PET-OMat-S+D3(BJ) (machine-learned potential) run on ordered Ge₁.₅Sn₀.₅SiN₄ (Pm) (remark: doubtful: the cell and its end members may not have kept one structure) finished: ΔH_mix relative to Ge₃Si₃N₈ (P6̄) and Ge₃Sn₃N₈ (P6̄) = 57.68 meV/atom